Calculated properties

## C impurity at the Σ9 (221)[1$\bar{1}$0] symmetric tilt grain boundary in face-centered cubic Cu, one solute atom per 0.77 nm²
RPBE results
remark: the same calculation in r2SCAN missed its lab check
segregation energy from an interstitial site in bulk Cu (negative if bound) (most stable site): -0.42 eV